Within PBEsol, B diffusion along the Rh(111)/Si-terminated 3C-SiC(111) coincidence interface (4:3 supercell match, relative rotation 30°, with the strain (0.7% and 0.7%) applied to SiC) (remark: the same calculation in r2SCAN missed its lab check; an idealized interface) is found to have a solute segregation energy from the preferred site in bulk rhodium (negative for binding) of -0.27 eV. Within r2SCAN, Sb migration along the Ti-terminated Rh(111)/TiN(111) coincidence interface (16:13 supercell match, relative rotation 13.9°, with the strain (-0.4% and -0.4%) applied to TiN) (remark: this method missed its lab check; an idealized interface) is found to have a solute segregation energy from the preferred site in bulk rhodium (negative for binding) of -0.22 eV. Within PBEsol, palladium diffusion along the Σ11 (113)[1-10] symmetric tilt grain boundary in face-centered cubic rhodium (remark: the same calculation in r2SCAN missed its lab check) is found to have a solute segregation energy from the preferred site in bulk rhodium (negative for binding) of -0.16 eV. Cl diffusion along the coincidence interface of Rh(111) with N-terminated WC-type TaN(0001) (matched at 16:13 surface cells, rotated by 13.9°, TaN strained by 1.5% and 1.5%) was studied in RPBE (remark: the same calculation in r2SCAN missed its lab check; an idealized interface), where its solute segregation energy from the preferred site in bulk rhodium (negative for binding) equals -1.83 eV.